{"formula": "K3AcI6", "sg": "R-3, no. 148", "xc": "r2SCAN+rVV10", "average volume per atom [Å3/atom]": 50}
{"formula": "W5SiB2", "sg": "I4/mcm, no. 140", "xc": "r2SCAN meta-GGA", "ρ_calc [g/cm3]": 15.95, "decomposition energy ΔEd (compound minus competing phases) [meV/atom]": -14, "atomization energy per atom [eV per atom]": 7.38, "total density of states (TDOS) at EF [per eV per atom]": 0.48}
{"formula": "ZrVO3(PO4)", "sg": "R-3, no. 148", "xc": "r2SCAN meta-GGA", "remark": "without LO-TO splitting", "highest optical phonon frequency at Γ [1/cm]": 1228}
{"formula": "MgIn2Se4", "sg": "R-3m, no. 166", "xc": "r2SCAN+rVV10", "average volume per atom [Å3/atom]": 27}